Computed values

## ferroelectric o-phase (Pca21) Hf0.5Zr0.5O2 (001) layer between two grounded Ti-terminated TiN (111) contacts, 8 cation planes thick, ordered alloy, rock-salt TiN strained to fit the film, single domain, polarization counted from cubic fluorite, with Si in place of all the outermost cations at its top interface, polarized toward the top interface
PBEsol on r2SCAN+rVV10 geometries results
remark: not checked against measurements; an interface reacted; the reference film became distorted at an interface
shift of the top interface's electron barrier from the stoichiometric interface's: 0.01 eV